Benchmark for bct In

Superconducting temperature. Calculations give 4.2 K with isotropic Eliashberg theory in r²SCAN, 4.6 K with r²SCAN, by Allen and Dynes formula, 4.2 K with r²SCAN, by McMillan's formula and 4.2 K with r2SCAN. Measurements give 3.4 K (bulk), 3.41 K (bulk), 3.4035 K (face-centred tetragonal) and 3.408 K (zero magnetic field).

C11. Calculations give 42.99 GPa with r²SCAN+SOC, 41.2 GPa with revPBE, 49.43 GPa with PBEsol, 64.8 GPa with vdW-DF3-opt2, 55.65 GPa with PET-OMat-S (machine-learned potential), 67.6 GPa with SCAN, 63.2 GPa with rev-vdW-DF2, 46.75 GPa with PBE+D3, 36.82 GPa with PET-OMAD-S (machine-learned potential), 52.57 GPa with LDA, 41.13 GPa with PBE, 44.51 GPa with r2SCAN, 33.46 GPa with optB88-vdW and 27.02 GPa with RPBE. Experiment gives 44.5 GPa (single crystal, 293 K), 45.1 GPa (bct, single crystal, 300 K) and 45.35 GPa (tetragonal, single crystal, 300 K, adiabatic).

Debye temperature. Calculations give 113 K with optB86b-vdW, 88.9 K with PBEsol, 85.9 K with revPBE, 113 K with LDA, 90.5 K with r2SCAN, 89.3 K with optB88-vdW, 90.99 K with PBE+D3, 109 K with vdW-DF3-opt2, 120 K with vdW-DF-cx, 131 K with revTPSS, 107 K with rev-vdW-DF2, 85.6 K with RPBE, 71.4 K with BEEF-vdW and 79.91 K with PBE. Experiment gives 109 K (0 K, calorimetric), 108 K (tetragonal, 0 K, calorimetric), 111 K (tetragonal, 0 K, from elastic constants) and 112 K.